DFT results

DD-RSH-CAM predicts that sodium replacing barium (NaBa) in Ba(PF6)F [P-1, No. 2] (remark: further charges may be stable) has a (+1/0) defect level above the top of the valence band of 2.02 eV, a (+1/0) defect level below the bottom of the conduction band of 10.78 eV, a (0/-1) defect level above the top of the valence band of 4.14 eV and a (0/-1) defect level below the bottom of the conduction band of 8.66 eV. PBE0 gives silicon replacing scandium complexed with nitrogen replacing oxygen (SiSc–NO) in cubic Sc2O3 a (+5/+4) defect level above the top of the valence band of 1.14 eV, a (+4/+3) defect level above the top of the valence band of 1.86 eV, a (+3/+2) defect level above the top of the valence band of 2.24 eV, a (+2/+1) defect level above the top of the valence band of 2.34 eV, a (+1/0) defect level above the top of the valence band of 2.51 eV and a (0/-2) defect level above the top of the valence band of 5.61 eV. HSE06 hybrid DFT predicts that a vacancy on the oxygen sublattice (VO) in Na2PdO2 [Immm, No. 71] has a (0/-1) defect level above the top of the valence band of 2.36 eV and a (0/-1) defect level below the bottom of the conduction band of 0.75 eV. r2SCAN with HSE06 band edges predicts that nitrogen replacing sulfur (N_S) in K3VO3S [P21/m, No. 11] has a (+1/0) defect level above the top of the valence band of 0.74 eV, a (+1/0) defect level below the bottom of the conduction band of 3.59 eV, a (0/-1) defect level above the top of the valence band of 2.21 eV and a (0/-1) defect level below the bottom of the conduction band of 2.12 eV. r2SCAN with HSE06 band edges gives interstitial H in pyrite-type SnO2 [Pa-3] a (+1/0) defect level above the top of the valence band of 2.56 eV and a (+1/0) defect level below the bottom of the conduction band of 0.01 eV. HSE06 hybrid DFT gives a vacancy on the titanium sublattice (VTi) in Ti2Pt2SnSi [Pm, No. 6] (Wyckoff position 1b at (0.63, 0.5, 0.88)) a (+2/+1) defect level above the top of the valence band of 0.29 eV, a (+2/+1) defect level below the bottom of the conduction band of 1.14 eV, a (+1/0) defect level above the top of the valence band of 0.36 eV, a (+1/0) defect level below the bottom of the conduction band of 1.07 eV, a (0/-1) defect level above the top of the valence band of 0.45 eV and a (0/-1) defect level below the bottom of the conduction band of 0.98 eV. r2SCAN with HSE06 band edges gives arsenic replacing tellurium (AsTe) in IrSbTe [P213, No. 198] a (0/-1) defect level above the top of the valence band of 0.01 eV and a (0/-1) defect level below the bottom of the conduction band of 1.25 eV. r2SCAN with HSE06 band edges gives a vacancy on the titanium sublattice (VTi) in Hf3TiO8 [P-1, No. 2] (remark: further charges may be stable) a (+1/0) defect level above the top of the valence band of 0.57 eV, a (+1/0) defect level below the bottom of the conduction band of 4.01 eV, a (0/-3) defect level above the top of the valence band of 1.83 eV, a (0/-3) defect level below the bottom of the conduction band of 2.75 eV, a (-3/-4) defect level above the top of the valence band of 1.98 eV and a (-3/-4) defect level below the bottom of the conduction band of 2.61 eV.